Computed values

HSE06, corrected for spin-orbit coupling predicts that cobalt triantimonide skutterudite has a formation energy from the elements of -0.12 eV/atom. As measured, CoSb3 (Im-3) has a formation enthalpy of -67 kJ/mol (skutterudite).
r2SCAN+D3 predicts that cubic silicon pyrophosphate in Pa-3 has a formation energy from the elements of -2.50 eV/atom.
RPA gives FeB-type titanium monoboride (structure from r2SCAN relaxation) (remark: from hcp Ti) a formation energy from the elements of -0.84 eV/atom. In the lab, it shows a formation enthalpy of -160.2 kJ/mol (orthorhombic, 298 K).
r2SCAN, corrected for spin-orbit coupling predicts that double perovskite Ba2CoWO6 has a formation energy from the elements of -2.61 eV/atom.
HSE06+D3 gives zircon-type neodymium vanadate a formation energy from the elements of -3.09 eV/atom.
PBE0 predicts that double perovskite Ca2InNbO6 has a formation energy from the elements of -2.73 eV/atom.
rev-vdW-DF2 gives wolframite-type indium niobate a formation energy from the elements of -2.39 eV/atom.
RPA predicts that cuprous fluoride in F-43m (structure from r2SCAN relaxation) has a formation energy from the elements of -0.95 eV/atom.